Simulation summary

- NaLiCa2Lu2Si2O8F4 (space group P21), (100) surface: r2SCAN meta-GGA E_surf 0.84 J/m²
- W2O7 (space group R3), (10-11) surface: r2SCAN meta-GGA E_surf 0.67 J/m²
- brownmillerite In2O5Sr2 (010) (space group Ima2): r2SCAN meta-GGA (remark: may be polar) E_surf 1.63 J/m²
- Bi2InMn3O11 (100) (space group Pn-3): r2SCAN meta-GGA E_surf 0.99 J/m²
- As8Cs6Ga13Ge13 (111) (space group F-43m): r2SCAN meta-GGA E_surf 0.39 J/m²
- Sc2GaAlO6 (space group P21/c), (102) surface: r2SCAN meta-GGA E_surf 1.62 J/m²
- C14 HfAl2 (space group P63/mmc), (11-20) surface: DFT (PBEsol) E_surf 1.75 J/m²
- As2MgTa (10-14) (space group P63/mmc): r2SCAN meta-GGA E_surf 1.00 J/m²